Calculated properties

[DFT (r2SCAN)] GdVWO6 (space group P2_1, monoclinic), element: Li: largest linear strain of the host on filling with lithium = 2.7 %, average lithium insertion voltage = 1.87 V, theoretical specific capacity for lithium insertion = 54 mAh/g
[r2SCAN+U] orthorhombic InVO4, element: Li: largest linear strain of the host on filling with lithium = 3.1 %, average lithium insertion voltage = 2.25 V, theoretical specific capacity for lithium insertion = 113 mAh/g
[r2SCAN+U] wolframite-type MnMoO4: largest linear strain of the host on filling with lithium = 13.4 %
[r2SCAN+U] NaMoO3 (space group P-1, triclinic), element: Li: largest linear strain of the host on filling with lithium = 5.4 %, average lithium insertion voltage = 2.11 V, theoretical specific capacity for lithium insertion = 79 mAh/g
[r2SCAN+U] LiCrTiO4 (space group Imma, orthorhombic), element: Li: largest linear strain of the host on filling with lithium = 1.3 %, average lithium insertion voltage = 1.33 V, theoretical specific capacity for lithium insertion = 151 mAh/g